Simulation summary

formula; space group; method; result
Y4MgS7; Cm; r²SCAN; stiffness matrix element C46 0.3 GPa
NbV2Sb; Ama2; r²SCAN; "stiffness matrix element C44 105 GPa; stiffness matrix element C55 70.7 GPa; stiffness matrix element C66 73.9 GPa"
Cs3Ca2H7; I4/mmm; r²SCAN; "stiffness matrix element C11 42.1 GPa; stiffness matrix element C12 9.7 GPa; stiffness matrix element C13 8.0 GPa; stiffness matrix element C33 36.4 GPa; stiffness matrix element C44 8.7 GPa; stiffness matrix element C66 18.0 GPa"
V5W2Cr2; P-1; r²SCAN; "stiffness matrix element C24 -4.0 GPa; stiffness matrix element C25 -22.4 GPa; stiffness matrix element C26 3.2 GPa; stiffness matrix element C34 -1.7 GPa; stiffness matrix element C35 18.7 GPa; stiffness matrix element C36 -4.8 GPa"
C18H18N4NiO6; P-1; r²SCAN+rVV10; "stiffness matrix element C44 6.7 GPa; stiffness matrix element C55 5.1 GPa; stiffness matrix element C66 15.9 GPa; stiffness matrix element C14 -2.3 GPa; stiffness matrix element C15 -2.9 GPa; stiffness matrix element C16 2.3 GPa"
CuFeAsO6; C2/c; r²SCAN+U; "stiffness matrix element C11 295 GPa; stiffness matrix element C12 134 GPa; stiffness matrix element C13 75.4 GPa; stiffness matrix element C22 362 GPa; stiffness matrix element C23 85.4 GPa; stiffness matrix element C33 213 GPa"
La6Bi3Sb2Te; C2/m; r²SCAN+rVV10; "stiffness matrix element C11 131 GPa; stiffness matrix element C12 17.0 GPa; stiffness matrix element C13 20.9 GPa; stiffness matrix element C22 97.3 GPa; stiffness matrix element C23 54.9 GPa; stiffness matrix element C33 92.1 GPa"
Pd3AuAs8; R-3; r²SCAN; "stiffness matrix element C11 187 GPa; stiffness matrix element C12 75.3 GPa; stiffness matrix element C13 88.1 GPa; stiffness matrix element C33 179 GPa; stiffness matrix element C44 73.6 GPa; stiffness matrix element C14 21.4 GPa"